DFT-HSE06 run on diamond cubic silicon [Fd3̄m, No. 227], Al-Al pair (Al_Si–Al_Si), charge -1, spin 1/2, about D3d symmetry, nucleus: Si with 4 Si at 2.35 to 2.36 Å, 5.86 Å from the atom with the most spin, mean of 6 alike (remark: the isotropic part lacks core polarization) finished: ²⁹Si isotropic hyperfine coupling constant = -7.23 MHz, anisotropic part b of the silicon-29 hyperfine interaction (where A∥ = a + 2b) = -1.45 MHz